Calculated properties

1. interstitial H atom in the vicinity of the a-SiO2/a-InGaZnO4 interface, site in a-InGaZnO4 at 1.0 Å from interface no. 1, bound to 1 O in the +1 state and to 2 Ga in the -1 state: HISS (remark: one site in one model; a metastable level in HSE06; the same calculation in HSE06 missed its lab check) (0/-1) charge transition level above the a-InGaZnO4 VBM 2.28 eV